DFT results

1. Al$_{2}$MnTi (space group P4/mmm), (110) facet, 5.9 Å thin film: SOGGA (remark: doubtful: it includes the strain energy of another functional's geometry) surface energy 2.11 J/m²